Computed values

crystal	system	functional	remark	principal ²⁷Al hyperfine value (smallest in size) [MHz]	principal ²⁷Al hyperfine value (middle in size) [MHz]	principal ²⁷Al hyperfine value (largest in size) [MHz]
corundum (alumina)	Zn substitutional on Al (Zn_{Al}), charge 0, spin 1/2, about C1 symmetry, nucleus: Al with 6 O at 1.85 to 1.96 Å, 1.89 Å from the atom with the most spin	hybrid DFT (HSE06)	the isotropic part lacks core polarization	-10.4	-11.5	-12.2
wurtzite aluminum nitride	Al on the N site (Al_{N}), charge +3, spin 1/2, about C1 symmetry, nucleus: Al with 3 N at 1.83 to 1.87 Å and 1 Al at 2.54 Å, 2.54 Å from the atom with the most spin	hybrid DFT (HSE06)	this charge is never the stable one; the isotropic part lacks core polarization	88.0	88.5	124